First-principles data

We ran r2SCAN+rVV10 on Ba4PtSBr2 [P2/m] and found that its total spin moment M_spin with spin–orbit coupling (SOC) is 1.43 μB per formula unit.
When Tl3Cu2SnBr9 [P-3m1] is calculated with r2SCAN+rVV10, the total spin moment M_spin with spin–orbit coupling (SOC) is 0.00 μB per formula unit.
We ran r2SCAN+U+rVV10 on Hg2V3Cl8 [C2/m] and found that its total spin moment M_spin with spin–orbit coupling (SOC) is 7.27 μB per formula unit.
We ran r2SCAN+rVV10 on Sr6PdSb2 [P-62m] and found that its total spin moment M_spin with spin–orbit coupling (SOC) is 0.49 μB per formula unit.